First-principles data

Compound; Case; Method; σ∥ (mean in-plane stress, tensile positive) [GPa]
monoclinic ZrO2, space group P21/c, anion-doped with nitrogen (3.12% of anion sites) and containing 1.56% compensating oxygen vacancies; clamped to the polar phase's (001) plane at +2% biaxial strain, in its own lowest orientation, Zr32O61N2 cell; r2SCAN+rVV10; -0.1